Calculated properties

Calculations on Zn$_2$Sn$_2$SbAs$_3$ [C2, no. 5] with r²SCAN+rVV10 yield a mean net atomic charge of Zn from Bader analysis of 0.52 e, a mean net atomic charge of Sn from Bader analysis of 0.70 e, a mean net atomic charge of Sb from Bader analysis of -0.36 e and a mean net atomic charge of As from Bader analysis of -0.69 e.

With r²SCAN, we obtain for SbP$_4$O$_{12}$ [P-1, no. 2] a mean net atomic charge of Sb from Bader analysis of 2.77 e, a mean net atomic charge of P from Bader analysis of 3.86 e and a mean net atomic charge of O from Bader analysis of -1.52 e.

Calculations on Ni3PtSi4 [Pm] with r²SCAN yield a mean net atomic charge of Ni from Bader analysis of -0.41 e, a mean net atomic charge of Pt from Bader analysis of -1.51 e and a mean net atomic charge of Si from Bader analysis of 0.69 e.

Calculations on RhAsO$_4$ [Cmmm, no. 65] with r²SCAN yield a mean net atomic charge of Rh from Bader analysis of 1.53 e, a mean net atomic charge of As from Bader analysis of 2.79 e and a mean net atomic charge of O from Bader analysis of -1.08 e.

With r²SCAN, we obtain for Y$_6$GaP$_2$S$_3$ [C2/m, no. 12] a mean net atomic charge of Y from Bader analysis of 1.78 e, a mean net atomic charge of Ga from Bader analysis of -1.96 e, a mean net atomic charge of P from Bader analysis of -1.99 e and a mean net atomic charge of S from Bader analysis of -1.57 e.

With r²SCAN+U, we obtain for Fe$_2$P$_2$O$_7$ [P-1, no. 2] a mean net atomic charge of Fe from Bader analysis of 1.55 e, a mean net atomic charge of P from Bader analysis of 3.90 e and a mean net atomic charge of O from Bader analysis of -1.56 e.

With r²SCAN+rVV10, we obtain for GeNb$_2$Te$_4$ [P2$_1$/c, no. 14] a mean net atomic charge of Ge from Bader analysis of -0.20 e, a mean net atomic charge of Nb from Bader analysis of 1.11 e and a mean net atomic charge of Te from Bader analysis of -0.51 e.

Calculations on Zr$_4$NbAl$_3$ [P4/mmm, no. 123] with r²SCAN yield a mean net atomic charge of Zr from Bader analysis of 0.83 e, a mean net atomic charge of Nb from Bader analysis of -0.68 e and a mean net atomic charge of Al from Bader analysis of -0.88 e.

Calculations on Sc$_2$VAuN [P4/mmm, no. 123] with r²SCAN yield a mean net atomic charge of Sc from Bader analysis of 1.65 e, a mean net atomic charge of V from Bader analysis of 0.97 e, a mean net atomic charge of Au from Bader analysis of -2.32 e and a mean net atomic charge of N from Bader analysis of -1.94 e.

Calculations on CaYAgAl [F-43m] with r²SCAN yield a mean net atomic charge of Ca from Bader analysis of 1.32 e, a mean net atomic charge of Y from Bader analysis of 1.49 e, a mean net atomic charge of Ag from Bader analysis of -1.31 e and a mean net atomic charge of Al from Bader analysis of -1.50 e.

Calculations on CsNa$_2$SbBr$_6$ [R3, no. 146] with r²SCAN+rVV10 yield a mean net atomic charge of Cs from Bader analysis of 0.86 e, a mean net atomic charge of Na from Bader analysis of 0.87 e, a mean net atomic charge of Sb from Bader analysis of 1.44 e and a mean net atomic charge of Br from Bader analysis of -0.67 e.

Calculations on Ba2ZnO3 [C2/c] with r²SCAN yield a mean net atomic charge of Ba from Bader analysis of 1.51 e, a mean net atomic charge of Zn from Bader analysis of 1.17 e and a mean net atomic charge of O from Bader analysis of -1.40 e.